Calculated properties

When the (112) surface of Ta2Ni3 in I4/mmm is calculated with r2SCAN meta-GGA, the surface energy is 2.51 J/m2.